| crystal | space group | theory | formation enthalpy [eV atom⁻¹] | measured |
|---|---|---|---|---|
| rhombohedral Ge₂Ru₅TiV₂ | #166 | r2SCAN | -0.53 | - |
| monoclinic Cl₃IZr₄ | #6 | optB86b-vdW | -1.26 | - |
| orthorhombic ClHgI | #59 | rev-vdW-DF2 | -0.46 | - |
| B1 HLi | - | r2SCAN | -0.47 | formation enthalpy = -90.5 kJ/mol (fcc) |
| hexagonal PReTi | #189 | r2SCAN | -0.89 | - |
| tetragonal NdRhSi | #129 | r2SCAN | -1.01 | - |
| cubic Lu₂MgO₄ | #227 | r2SCAN | -3.47 | - |
| hexagonal NbS₂ | #194 | PBE | -1.06 | NbS2 (phase not stated): formation enthalpy = -356 kJ/mol, or -1.23 eV/atom (298.15 K) |